{"formula": "orthorhombic Ti2CN", "sg": "Imm2, orthorhombic", "xc": "DFT-PBE", "mass density [g/cc]": 4.891, "mean nearest-neighbour distance [angstrom]": 2.161, "unit cell dimension a [angstrom]": 2.967, "length of lattice vector b [angstrom]": 5.418, "unit cell dimension c [angstrom]": 5.143, "avg. NN distance at the Ti site (6 neighbors) [angstrom]": 2.184}
{"formula": "NaCrO2", "sg": "C2/m", "xc": "DFT-PBEsol", "mass density [g/cc]": 4.428, "mean nearest-neighbour distance [angstrom]": 2.086, "unit cell dimension a [angstrom]": 5.047, "length of lattice vector b [angstrom]": 2.982, "unit cell dimension c [angstrom]": 5.607, "conventional unit-cell parameter β [degrees]": 108.0}
{"formula": "trigonal PbGeBr6", "sg": "P312, trigonal", "xc": "r2SCAN+D3(BJ)", "mass density [g/cc]": 4.527, "mean nearest-neighbour distance [angstrom]": 2.565, "unit cell dimension a [angstrom]": 7.088, "unit cell dimension c [angstrom]": 6.400, "avg. NN distance at the Ge site (6 neighbors) [angstrom]": 2.502}
{"formula": "orthorhombic SnAlAg6", "sg": "Pmm2, orthorhombic", "xc": "DFT-PBE", "mass density [g/cc]": 8.994, "mean nearest-neighbour distance [angstrom]": 2.902, "unit cell dimension a [angstrom]": 4.745, "length of lattice vector b [angstrom]": 6.025, "unit cell dimension c [angstrom]": 5.121, "avg. NN distance at the Sn site (12 neighbors) [angstrom]": 2.985}
{"formula": "ZrNi4Zn", "sg": "F-43m", "case": "+1.6% uniaxial strain along [001]", "xc": "DFT-PBEsol", "mass density [g/cc]": 8.675, "mean nearest-neighbour distance [angstrom]": 2.473, "minimum first-shell distance around Zr [angstrom]": 2.764, "d_max from Zr to its first coordination shell [angstrom]": 2.898, "average strain perpendicular to the loading direction [%]": -0.546}
{"formula": "YNbO4", "sg": "Cmmm", "xc": "DFT-PBE", "mass density [g/cc]": 5.051, "mean nearest-neighbour distance [angstrom]": 2.034, "unit cell dimension a [angstrom]": 6.946, "length of lattice vector b [angstrom]": 7.175, "unit cell dimension c [angstrom]": 3.243, "avg. NN distance at the Y site (6 neighbors) [angstrom]": 2.253, "lab value": "YNbO4 (β-fergusonite, C2/c): density = 5.57 g/cm³ (calculated from cell)"}
{"formula": "MgV2O6", "sg": "Fm-3m", "xc": "DFT-r2SCAN", "mass density [g/cc]": 3.720, "mean nearest-neighbour distance [angstrom]": 1.922, "unit cell dimension a [angstrom]": 7.348, "avg. NN distance at the Mg site (12 neighbors) [angstrom]": 2.598}
{"formula": "cubic WCdSr2O6", "xc": "DFT-r2SCAN", "mass density [g/cc]": 6.770, "mean nearest-neighbour distance [angstrom]": 2.138, "unit cell dimension a [angstrom]": 8.227, "smallest separation between any tungsten atom and another atom [angstrom]": 1.907}
{"formula": "AlN", "xc": "DFT-PBEsol", "mass density [g/cc]": 3.253, "mean nearest-neighbour distance [angstrom]": 1.892, "unit cell dimension a [angstrom]": 3.114, "unit cell dimension c [angstrom]": 4.984, "smallest separation between any aluminum atom and another atom [angstrom]": 1.892, "lab value": "density = 3.3 g/cm³ (wurtzite, 298 K), a = 3.112 Å (wurtzite)"}
{"formula": "tetragonal Sn2O", "sg": "I41/amd, tetragonal", "xc": "DFT-PBEsol", "mass density [g/cc]": 7.321, "mean nearest-neighbour distance [angstrom]": 2.387, "unit cell dimension a [angstrom]": 5.091, "unit cell dimension c [angstrom]": 8.870, "avg. NN distance at the O site (6 neighbors) [angstrom]": 2.496}
{"formula": "trigonal ordered ReS1.25Se0.75", "sg": "P3m1, trigonal", "xc": "PBE+D3(BJ)", "mass density [g/cc]": 9.004, "mean nearest-neighbour distance [angstrom]": 2.440, "unit cell dimension a [angstrom]": 3.143, "unit cell dimension c [angstrom]": 24.62, "avg. NN distance at the Re site (6 neighbors) [angstrom]": 2.450}
{"formula": "monoclinic ordered Ge1.5Si1.5P4", "sg": "Pm, monoclinic", "xc": "DFT-PBEsol", "mass density [g/cc]": 3.101, "mean nearest-neighbour distance [angstrom]": 2.268, "unit cell dimension a [angstrom]": 9.512, "length of lattice vector b [angstrom]": 3.626, "unit cell dimension c [angstrom]": 9.623, "conventional unit-cell parameter β [degrees]": 117.5}